At the HSE06//r2SCAN+rVV10 level, the reaction I(g) → I(surface) on initially bare 4H-SiC(11-20), after adsorbing 1.9 I per nm² (1.07 nm² cell) (remark: r2SCAN+rVV10 missed its lab check on metals) shows a mean reaction energy (from zero up to this coverage) of -2.32 eV.
According to RPBE//r2SCAN+rVV10, the reaction S(g) → S(surface) on S adsorbed on clean Ag(111), coverage 3.5 nm⁻² (periodic surface cell, 0.86 nm² in area) (remark: r2SCAN+rVV10 missed its lab check) has a mean reaction energy (from zero up to this coverage) of -3.06 eV.
At the RPBE//r2SCAN+rVV10 level, the reaction 1/2 I2(g) → I(surface) on I adsorbed on clean Rh(111), coverage 8.0 nm⁻² (periodic surface cell, 0.75 nm² in area) (remark: r2SCAN+rVV10 missed its lab check; r2SCAN+rVV10's magnetism here may be an artefact) shows a mean reaction energy (from zero up to this coverage) of -0.72 eV and a mean reaction energy (from 5.4 per nm² up to this coverage) of 0.75 eV.
At the HSE06//r2SCAN+rVV10 level, the reaction H(surface) + HBr(g) → Br(surface) + H2(g) on Ge(111), with one H on each top Ge atom, after replacing 4.8 H per nm² by Br (1.25 nm² cell) (remark: r2SCAN+rVV10 missed its lab check on metals) shows a mean reaction energy (from zero up to this coverage) of -0.61 eV and a mean reaction energy (from 2.4 per nm² up to this coverage) of -0.53 eV.
At the rev-vdW-DF2//r2SCAN+rVV10 level, the reaction H2S(g) → S(surface) + H2(g) on S adsorbed on clean W(110), coverage 14.2 nm⁻² (periodic surface cell, 0.85 nm² in area) (remark: r2SCAN+rVV10 missed its lab check; a rebuilt layer, which a real surface needn't reach) shows a mean reaction energy (from zero up to this coverage) of -1.77 eV.
At the RPBE//r2SCAN+rVV10 level, the reaction O(g) → O(surface) on diamond(100)-(2×1), with one H on each dimer atom, after adsorbing 2.0 O per nm² (periodic surface cell, 1.01 nm² in area) (remark: r2SCAN+rVV10 missed its lab check on metals; a rebuilt layer, which a real surface needn't reach) shows a mean reaction energy (from zero up to this coverage) of -4.14 eV.
At the r2SCAN+rVV10 level, the reaction HF(g) → F(surface) + 1/2 H2(g) on initially clean Si(111)-(2×2) adatom–rest-atom surface after adsorption of 3.9 F atoms per nm² (periodic surface cell, 1.53 nm² in area) (remark: this method missed its lab check on metals) shows a mean reaction energy (from zero up to this coverage) of -2.03 eV.
At the RPBE//r2SCAN+rVV10 level, the reaction O(surface) + 2 HF(g) → 2 F(surface) + H2O(g) on SrTiO3(001) (tetragonal, TiO2-terminated), starting from the bare surface, with 2.5 O per square nanometre exchanged for 2 F apiece (periodic surface cell, 1.21 nm² in area) (remark: not checked against measurements) shows a mean reaction energy (from zero up to this coverage) of -2.10 eV and a mean reaction energy (from 0.8 per nm² up to this coverage) of -2.06 eV.
At the r2SCAN+rVV10 level, the reaction HBr(g) → Br(surface) + 1/2 H2(g) on initially bare GaAs(110), after adsorbing 5.9 Br per nm² (1.35 nm² cell) (remark: this method missed its lab check on metals; a rebuilt layer, which a real surface needn't reach) shows a mean reaction energy (from zero up to this coverage) of -1.20 eV.